Q: What does r²SCAN give for amorphous Si74Y17Al9 oxynitride with 69% N (remark: a learned potential made the glass)?
A: The ε(0) is 10.0.

Q: What does r²SCAN give for Ge₀.₃₃Te₀.₀₈Se₀.₅₉ glass (remark: a learned potential made the glass)?
A: The ε(0) is 9.66.

Task: estimate the r²SCAN result for amorphous Hf56Ti31Si13 oxide (remark: a learned potential made the glass).
Answer: ε(0) 17.6

Task: estimate the r²SCAN result for SiAlZrOxNy glass (Si:Al:Zr = 58:28:14, O:N = 93:7) (remark: a learned potential made the glass).
Answer: ε(0) 6.86